{"formula": "Ga-Zn-O in the amorphous phase (Ga:Zn at. ratio 1:1)", "case": "Ga atom (neighbours O at 1.80, 1.82 and 1.83 Å; nearest metal Ga at 3.06 Å; 1.78 Å from the defect) at an O vacancy (charge +1; the missing O was bonded to 3 Ga; nearest metals Ga at 1.8 Å, Ga at 2.0 Å, Ga at 2.1 Å, Zn at 3.3 Å and Zn at 3.6 Å)", "xc": "LAK on r2SCAN geometries", "remark": "a learned potential made the glass; this form is never the stable one in HSE06", "local s spin magnetization inside the PAW sphere [electrons]": 0.009, "p component of the local spin magnetization in the PAW sphere [electrons]": 0.023, "d contribution to the atomic spin moment inside the PAW sphere [electrons]": 0.013}
{"formula": "In-Zn-O in the amorphous phase (In:Zn at. ratio 1:2)", "case": "O atom (neighbours Zn at 1.91 Å (which has 4 O), In at 2.20 Å (5 O), In at 2.21 Å (6 O), In at 2.26 Å (4 O); 1.77 Å from the defect) at an O vacancy (charge +1; the missing O was bonded to 1 In and 3 Zn; nearest metals Zn at 1.7 Å, In at 1.8 Å, Zn at 2.2 Å, Zn at 2.7 Å and In at 3.2 Å)", "xc": "LAK on r2SCAN geometries", "remark": "a learned potential made the glass; it may ionize in a larger cell; this form is never the stable one in HSE06", "local s spin magnetization inside the PAW sphere [electrons]": 0.011, "p component of the local spin magnetization in the PAW sphere [electrons]": 0.049}
{"formula": "amorphous In-Ga oxide (In:Ga = 1:5)", "case": "O atom (neighbours Ga at 1.83 Å (which has 3 O), Ga at 1.91 Å (5 O), Ga at 1.93 Å (5 O); 2.63 Å from the defect) at an O vacancy (charge +1; the missing O was bonded to 4 Ga; nearest metals Ga at 1.9 Å, Ga at 2.2 Å, Ga at 2.3 Å, Ga at 2.4 Å and Ga at 3.5 Å)", "xc": "HSE06 on r2SCAN geometries", "remark": "a learned potential made the glass; it may ionize in a larger cell; this form is never the stable one in HSE06", "local s spin magnetization inside the PAW sphere [electrons]": 0.009, "p component of the local spin magnetization in the PAW sphere [electrons]": 0.046}
{"formula": "amorphous indium gallium zinc oxide with an atomic ratio of In:Ga:Zn = 4:1:1", "case": "In atom (neighbours O at 2.05, 2.14, 2.15, 2.17 and 2.19 Å; nearest metal In at 3.25 Å; 5.21 Å from the defect) at an O vacancy holding one H (charge 0; as H on metal; the missing O was bonded to 3 In and 1 Ga; nearest metals In at 2.1 Å, In at 2.4 Å, Ga at 2.6 Å, In at 3.0 Å and In at 3.0 Å)", "xc": "LAK on r2SCAN geometries", "remark": "a learned potential made the glass; this form is never the stable one in HSE06", "local s spin magnetization inside the PAW sphere [electrons]": 0.002, "p component of the local spin magnetization in the PAW sphere [electrons]": 0.002, "d contribution to the atomic spin moment inside the PAW sphere [electrons]": 0.001}
{"formula": "In-Zn-O in the amorphous phase (In:Zn at. ratio 5:1)", "case": "O atom (neighbours Zn at 1.98 Å (which has 4 O), In at 2.11 Å (4 O), In at 2.19 Å (4 O), In at 2.31 Å (6 O); 2.42 Å from the defect) at an O vacancy (charge +1; the missing O was bonded to 3 In; nearest metals In at 2.0 Å, In at 2.0 Å, In at 2.3 Å, Zn at 3.4 Å and Zn at 3.5 Å)", "xc": "HSE06 on r2SCAN geometries", "remark": "a learned potential made the glass; it may ionize in a larger cell; this form is never the stable one in HSE06", "local s spin magnetization inside the PAW sphere [electrons]": 0.013, "p component of the local spin magnetization in the PAW sphere [electrons]": 0.061}
{"formula": "amorphous indium gallium zinc oxide with an atomic ratio of In:Ga:Zn = 2:3:1", "case": "In atom (neighbours O at 2.03, 2.09, 2.11, 2.13 and 2.43 Å; nearest metal Ga at 3.14 Å; 2.42 Å from the defect) at an O vacancy (charge +1; the missing O was bonded to 2 In, 1 Ga and 1 Zn; nearest metals Zn at 1.6 Å, In at 1.9 Å, In at 2.4 Å, Ga at 2.6 Å and Ga at 3.7 Å)", "xc": "HSE06 on r2SCAN geometries", "remark": "a learned potential made the glass; it may ionize in a larger cell; this form is never the stable one in HSE06", "local s spin magnetization inside the PAW sphere [electrons]": 0.002, "p component of the local spin magnetization in the PAW sphere [electrons]": -0.001, "d contribution to the atomic spin moment inside the PAW sphere [electrons]": 0.000}
{"formula": "a-InGaZnO4 (cooling rate 3 K/ps)", "case": "O atom (neighbours Ga at 1.86 Å (which has 3 O), Zn at 1.95 Å (4 O), Zn at 2.09 Å (5 O), In at 2.27 Å (6 O); 3.51 Å from the defect) at an O vacancy holding one H (charge 0; as H on metal; the missing O was bonded to 1 In, 1 Ga and 1 Zn; nearest metals Ga at 2.0 Å, In at 2.0 Å, Zn at 2.1 Å, Zn at 2.8 Å and Ga at 3.0 Å)", "xc": "r²SCAN", "remark": "a learned potential made the glass; it may ionize in a larger cell; this form is never the stable one in HSE06", "local s spin magnetization inside the PAW sphere [electrons]": 0.005, "p component of the local spin magnetization in the PAW sphere [electrons]": 0.035}
{"formula": "amorphous indium gallium zinc oxide with an atomic ratio of In:Ga:Zn = 3:1:1", "case": "O atom (neighbours Ga at 1.83 Å (which has 3 O), Zn at 2.03 Å (5 O), In at 2.20 Å (6 O), In at 2.64 Å (6 O); 2.82 Å from the defect) at an O vacancy (charge +1; the missing O was bonded to 2 In, 1 Ga and 1 Zn; nearest metals Ga at 1.9 Å, In at 2.4 Å, In at 2.5 Å, Zn at 2.5 Å and In at 3.6 Å)", "xc": "LAK on r2SCAN geometries", "remark": "a learned potential made the glass; it may ionize in a larger cell; this form is never the stable one in HSE06", "local s spin magnetization inside the PAW sphere [electrons]": 0.006, "p component of the local spin magnetization in the PAW sphere [electrons]": 0.041}
{"formula": "Ga-Zn-O in the amorphous phase (Ga:Zn at. ratio 2:1)", "case": "Ga atom (neighbours O at 1.81, 1.84, 1.87 and 1.91 Å; nearest metal Zn at 2.77 Å; 4.71 Å from the defect) at an O vacancy (charge +1; the missing O was bonded to 2 Ga and 1 Zn; nearest metals Zn at 1.9 Å, Ga at 2.1 Å, Ga at 2.3 Å, Ga at 3.5 Å and Zn at 3.8 Å)", "xc": "LAK on r2SCAN geometries", "remark": "a learned potential made the glass; this form is never the stable one in HSE06", "local s spin magnetization inside the PAW sphere [electrons]": 0.002, "p component of the local spin magnetization in the PAW sphere [electrons]": 0.002, "d contribution to the atomic spin moment inside the PAW sphere [electrons]": 0.001}
{"formula": "amorphous In2O3 (a-In2O3)", "case": "O atom (neighbours In at 2.05 Å (which has 4 O), In at 2.16 Å (6 O), In at 2.16 Å (5 O); 3.52 Å from the defect) at an O vacancy (charge +1; the missing O was bonded to 4 In; nearest metals In at 1.9 Å, In at 2.2 Å, In at 2.3 Å, In at 2.6 Å and In at 3.6 Å)", "xc": "HSE06 on r2SCAN geometries", "remark": "a learned potential made the glass; it may ionize in a larger cell; this form is never the stable one in HSE06", "local s spin magnetization inside the PAW sphere [electrons]": 0.002, "p component of the local spin magnetization in the PAW sphere [electrons]": 0.042}
{"formula": "amorphous Ga-Zn oxide (Ga:Zn = 5:1)", "case": "H atom (neighbours Ga at 1.62 Å (which has 3 O), Ga at 1.95 Å (3 O); nearest O at 2.70 and 2.72 Å) at an O vacancy holding one H (charge 0; as H on metal; the missing O was bonded to 3 Ga; nearest metals Ga at 1.7 Å, Ga at 2.2 Å, Ga at 2.3 Å, Zn at 3.2 Å and Ga at 3.5 Å)", "xc": "HSE06 on r2SCAN geometries", "remark": "a learned potential made the glass; this form is never the stable one in HSE06", "local s spin magnetization inside the PAW sphere [electrons]": 0.009}
{"formula": "amorphous indium gallium zinc oxide with an atomic ratio of In:Ga:Zn = 1:3:2", "case": "O atom (neighbours Ga at 1.84 Å (which has 3 O), Ga at 1.88 Å (4 O), Zn at 2.02 Å (4 O); 3.26 Å from the defect) at an O vacancy holding one H (charge 0; as H on metal; the missing O was bonded to 2 Ga and 1 Zn; nearest metals Zn at 1.4 Å, Ga at 1.9 Å, Ga at 2.3 Å, Zn at 3.1 Å and Zn at 3.7 Å)", "xc": "HSE06 on r2SCAN geometries", "remark": "a learned potential made the glass; this form is never the stable one in HSE06", "local s spin magnetization inside the PAW sphere [electrons]": 0.004, "p component of the local spin magnetization in the PAW sphere [electrons]": 0.051}
{"formula": "amorphous indium gallium zinc oxide with an atomic ratio of In:Ga:Zn = 1:1:2", "case": "O atom (neighbours In at 2.14 Å (which has 4 O), In at 2.28 Å (6 O), In at 2.32 Å (5 O), In at 2.32 Å (6 O); 2.75 Å from the defect) at an O vacancy (charge +1; the missing O was bonded to 2 In and 2 Zn; nearest metals Zn at 2.0 Å, In at 2.1 Å, In at 2.3 Å, Zn at 2.5 Å and In at 3.2 Å)", "xc": "LAK on r2SCAN geometries", "remark": "a learned potential made the glass; this form is never the stable one in HSE06", "local s spin magnetization inside the PAW sphere [electrons]": 0.006, "p component of the local spin magnetization in the PAW sphere [electrons]": 0.043}
{"formula": "amorphous In-Ga-Zn oxide (In:Ga:Zn = 5:1:6)", "case": "In atom (neighbours O at 2.06, 2.11, 2.20 and 2.21 Å; nearest metal Zn at 3.02 Å; 1.96 Å from the defect) with the most spin in its sphere at an O vacancy (charge +1; the missing O was bonded to 1 In, 1 Ga and 2 Zn; nearest metals Ga at 1.9 Å, In at 2.0 Å, Zn at 2.0 Å, Zn at 2.8 Å and Zn at 2.9 Å)", "xc": "r²SCAN", "remark": "a learned potential made the glass; it may ionize in a larger cell; this form is never the stable one in HSE06", "local s spin magnetization inside the PAW sphere [electrons]": 0.074, "p component of the local spin magnetization in the PAW sphere [electrons]": 0.074, "d contribution to the atomic spin moment inside the PAW sphere [electrons]": 0.009}
{"formula": "amorphous indium gallium zinc oxide with an atomic ratio of In:Ga:Zn = 1:2:1", "case": "Zn atom (neighbours O at 1.94, 2.01, 2.05 and 2.19 Å; H at 1.78 Å; nearest metal Ga at 2.90 Å; 1.78 Å from the defect) at interstitial H (charge 0; as H on metal; nearest metals Zn at 1.8 Å, Ga at 2.2 Å, In at 3.2 Å, In at 3.3 Å and Ga at 3.3 Å)", "xc": "r²SCAN", "remark": "a learned potential made the glass; the structure isn't a minimum in HSE06; this form is never the stable one in HSE06", "local s spin magnetization inside the PAW sphere [electrons]": -0.011, "p component of the local spin magnetization in the PAW sphere [electrons]": 0.005, "d contribution to the atomic spin moment inside the PAW sphere [electrons]": 0.055}
{"formula": "amorphous Ga2O3", "case": "Ga atom (neighbours O at 1.81, 1.87, 1.90, 1.97 and 2.21 Å; nearest metal Ga at 2.81 Å; 4.44 Å from the defect) at an O vacancy (charge +1; the missing O was bonded to 3 Ga; nearest metals Ga at 1.7 Å, Ga at 2.3 Å, Ga at 3.1 Å, Ga at 3.3 Å and Ga at 3.6 Å)", "xc": "HSE06 on r2SCAN geometries", "remark": "a learned potential made the glass; this form is never the stable one in HSE06", "local s spin magnetization inside the PAW sphere [electrons]": 0.003, "p component of the local spin magnetization in the PAW sphere [electrons]": -0.001, "d contribution to the atomic spin moment inside the PAW sphere [electrons]": 0.002}